DFT results

Calculations on cubic La<sub>12</sub>Ni<sub>6</sub>Sb (Im-3) with DFT (r2SCAN) yield a D<sub>calc</sub> of 6.61 g/cm^3, a formation energy ΔE<sub>cp</sub> relative to the most competing phases of 12 meV atom⁻¹, an E<sub>coh</sub> per atom of 4.44 eV atom⁻¹ and a DOS at E<sub>F</sub> of 1.18 per eV per atom.
With DFT (r2SCAN), we obtain for rhombohedral KTmO<sub>2</sub> (R-3m) (remark: 4f moments left out) a net spin moment of 0.00 μ_B/atom.
Calculations on monoclinic ZrV<sub>2</sub>O<sub>6</sub> (Cm) with r2SCAN+U, with HSE06's ε∞ yield a maximum zone-center phonon frequency with LO-TO splitting of 941 cm⁻¹.
Calculations on trigonal MgInAlS<sub>4</sub> (P3m1) with hybrid DFT (HSE06) yield a calculated band-gap energy of 2.50 eV.
Calculations on monoclinic In<sub>3</sub>MoO<sub>7</sub> (P2<sub>1</sub>) with r2SCAN+U (remark: the magnetic order is undecided) yield a highest magnetic moment on any atom of 0.48 μB and a magnetization of 0.09 T.
With hybrid DFT (HSE06), we obtain for orthorhombic HfGeTe<sub>3</sub> (Pnma) a calculated smallest direct gap of 0.55 eV.
With DFT (r2SCAN), we obtain for the (001) surface of Hf4ZrN5 (I4/m) a surface formation energy of 1.63 J/m^2.
Calculations on orthorhombic V<sub>4</sub>O<sub>9</sub> (Pnma) with hybrid DFT (HSE06) yield a calculated band-gap energy of 0.00 eV.
With DFT (r2SCAN), we obtain for a (210)-oriented A15 Ti<sub>3</sub>Hg surface (Pm-3n) a vacuum work function of 3.96 eV.
Calculations on Cu2Al2TeS3 (C2) with DFT (r2SCAN) yield a net spin moment of 0.00 μ_B/atom.
Calculations on a (131)-oriented orthorhombic Ti<sub>5</sub>Os surface (Cmmm) with DFT (r2SCAN) yield a vacuum work function of 4.30 eV.
With DFT (r2SCAN), we obtain for a (213)-oriented tetragonal La<sub>4</sub>Cu<sub>2</sub>O surface (I4/mmm) a vacuum work function of 2.68 eV.
Calculations on rhombohedral Na<sub>4</sub>Cu<sub>3</sub>FeO<sub>8</sub> (R-3m) with DFT (r2SCAN) yield a calculated band-gap energy of 0.35 eV.
Calculations on monoclinic BiZnO<sub>2</sub>Cl (P2<sub>1</sub>/m) with r2SCAN+rVV10 yield a calculated smallest direct gap of 4.12 eV.
With hybrid DFT (HSE06), we obtain for Th2S3-type Ti2O3 (Pnma) a calculated band-gap energy of 0.83 eV. As measured, Ti2O3 (corundum, R-3c) has a band gap of 0.2 eV (approximate, semiconducting phase below 390 K).
Calculations on a (010)-oriented orthorhombic NaTaO<sub>3</sub> surface (Pnma) (against: water) with G0W0 from r2SCAN, with the vacuum from r2SCAN yield a G0W0 ionization potential of 7.01 eV and an EA (G0W0) of 2.39 eV.